{"formula": "SnRuBa₂O₆", "sg": "P4/mmm, no. 123", "case": "+1% (001) biaxial strain", "xc": "DFT (PBEsol)", "out-of-plane strain normal to (001) [%]": -0.621}
{"formula": "Co₆MoAl", "sg": "P6̄m2, no. 187", "case": "-1.6% (112̄0) biaxial strain", "xc": "DFT (PBE)", "a-axis lattice constant [Å]": 5.041, "lattice parameter c [Å]": 4.034, "crystal density [g/cm³]": 8.773, "average nearest-neighbor distance ⟨dNN⟩ [Å]": 2.471, "smallest first-neighbour distance of molybdenum [Å]": 2.517, "longest Mo–X distance (X = first-shell neighbor) [Å]": 2.583}